Na2SnO2 (space group C2/c); a fit to the RPA's screening (on r2SCAN's bands); range-separation parameter: 1.18 Å⁻¹
TlInCl2 (space group R-3m); a fit to the RPA's screening (on r2SCAN's bands); range-separation parameter: 1.14 Å⁻¹